First-principles data

We ran rev-vdW-DF2 on Ga4Te2SeS in #160 (remark: doubtful: the gap is so narrow that the bands may be inverted) and found that its directional harmonic mean hole mass ⟨1/m_h*⟩⁻¹ is 0.143 m_e.
When In3Y4BN8 in P3m1 is calculated with HLE17, the directional harmonic mean hole mass ⟨1/m_h*⟩⁻¹ is 0.316 m_e.
When C2H7N3O2 in #2 (external pressure of 3 GPa) is calculated with DFT-LDA (remark: doubtful), the directional harmonic mean hole mass ⟨1/m_h*⟩⁻¹ is 2.708 m_e.
We ran MS2 on orthorhombic Sr2Ge in Pnma and found that its directional harmonic mean hole mass ⟨1/m_h*⟩⁻¹ is 0.298 m_e.
We ran GGA-PBEsol on PtSrO3 in #182 (in the CaPtO3 lattice) and found that its directional harmonic mean hole mass ⟨1/m_h*⟩⁻¹ is 1.856 m_e.
When CSe2 in Cmce (at 4 GPa) is calculated with DFT-LDA, the directional harmonic mean hole mass ⟨1/m_h*⟩⁻¹ is 0.356 m_e, the G_VRH is 12.25 GPa, the VRH Young's modulus is 32.42 GPa and the Poisson's ratio (Hill) is 0.323.
When Cs3SO4Cl in #215 is calculated with r²SCAN (remark: doubtful), the directional harmonic mean hole mass ⟨1/m_h*⟩⁻¹ is 5.686 m_e.
When Ga3AlN4 in #38 is calculated with r²SCAN, the directional harmonic mean hole mass ⟨1/m_h*⟩⁻¹ is 0.687 m_e.